Computed values

tetragonal BaAl2HfO6 in P4/mmm
functional: optB86b-vdW
remark: doubtful
hole mass (harmonic mean over directions): 1.934 m_e

orthorhombic BeCd2PbSe4 in Pmm2
functional: LDA
hole mass (harmonic mean over directions): 0.409 m_e

monoclinic ordered SnS0.6Se1.4 in Cm, +1.6% equibiaxial strain in (010)
functional: PBE+D3(BJ)
remark: doubtful
hole mass (harmonic mean over directions): 0.381 m_e

monoclinic ordered Ge0.8Si0.2 in C2/m, -0.8% equibiaxial strain in (100)
functional: PBE
remark: doubtful: the gap is so narrow that the bands may be inverted
hole mass (harmonic mean over directions): 0.050 m_e

defect chalcopyrite ZnGa2Se4, +1% equibiaxial strain in (001)
functional: GLLB-SC
hole mass (harmonic mean over directions): 0.357 m_e

monoclinic ordered In0.25Ga0.5Al0.25As in Cm, ε_[001] = +0.75%, uniaxial
functional: LDA
hole mass (harmonic mean over directions): 0.080 m_e
energy relative to the unstrained cell: 0.403 meV/atom
uniaxial stress, positive in tension: 0.769 GPa

trigonal Al6P5As in P3m1
functional: PBEsol+D3
hole mass (harmonic mean over directions): 0.378 m_e

monoclinic SnHfSiO6 in P2, cell parameters taken from SnGeSiO6
functional: PBE
remark: doubtful
hole mass (harmonic mean over directions): 2.041 m_e

rhombohedral PbFe2TiO6 in R3
functional: PBE+U
hole mass (harmonic mean over directions): 1.834 m_e
largest spin moment on one atom: 4.107 μB

α-BeSO4
functional: LDA
remark: doubtful
hole mass (harmonic mean over directions): 4.748 m_e

hexagonal BN in P63/mmc, +3.6% equibiaxial strain in (0001)
functional: r²SCAN
remark: doubtful
hole mass (harmonic mean over directions): 1.305 m_e

monoclinic ordered Na0.5Li0.5AsSe2 in Cm
functional: PBEsol
hole mass (harmonic mean over directions): 0.423 m_e

hexagonal ordered W0.5Mo0.5S2 in P-6m2
functional: LDA (VWN)
hole mass (harmonic mean over directions): 0.668 m_e

AlBN2 in P-4m2, -3.6% biaxial strain in the (001) plane
functional: r²SCAN
remark: doubtful
hole mass (harmonic mean over directions): 0.841 m_e

24R-SiC, +1% (0001) biaxial strain, out-of-plane dimension fixed
functional: PBEsol
hole mass (harmonic mean over directions): 0.611 m_e
energy relative to the unstrained cell: 3.780 meV/atom
mean in-plane stress, positive in tension: 5.807 GPa
observed: unstrained SiC (4H, P63mc): hole mass = 1 m_e (density-of-states)

rhombohedral Pb3Si3N8 in R3
functional: PBE
remark: doubtful: the gap is so narrow that the bands may be inverted
hole mass (harmonic mean over directions): 1.361 m_e